{"compound": "Cr7S8", "space_group": "C2/m", "system": "on the lattice of Cr7Se8", "method": "v2-sregTM", "calculated E_gap [eV]": 0.00}
{"compound": "VRh", "space_group": "P4/mmm", "system": "-1% uniaxial strain along [100]", "method": "DFT-HSE06", "calculated E_gap [eV]": 0.00}
{"compound": "Ga2TaBiO8", "space_group": "Cmmm", "system": "at 6 GPa", "method": "DFT-HSE06", "calculated E_gap [eV]": 1.91}
{"compound": "Mg2Cr2O7", "space_group": "C2/m", "system": "spins parallel", "method": "GAM", "calculated E_gap [eV]": 0.40}
{"compound": "Mn2NiIn3", "space_group": "P4/mmm", "system": "+3% biaxial strain in the (110) plane", "method": "DFT-r2SCAN", "calculated E_gap [eV]": 0.00}
{"compound": "Ti2CoNiGe2", "space_group": "Pmc21", "method": "r2SCAN+rVV10", "calculated E_gap [eV]": 0.00}
{"compound": "RuPt", "space_group": "P4/mmm", "system": "+1.12% shear strain between [001] and [100]", "method": "r2SCAN-L", "calculated E_gap [eV]": 0.00}
{"compound": "V5C3P2", "space_group": "R-3m", "method": "PBEsol+DMFT", "calculated E_gap [eV]": 0.00}